First-principles data

| crystal | symmetry | theory | energy of formation [eV/atom] | experiment |
|---|---|---|---|---|
| CaCl2 | Cmmm | DFT-HSE06 | -2.50 | CaCl2 (Pnnm): formation enthalpy = -2.749 eV/atom |
| monoclinic NbHoO<sub>4</sub> | C2/c | DFT-r2SCAN | -3.49 | - |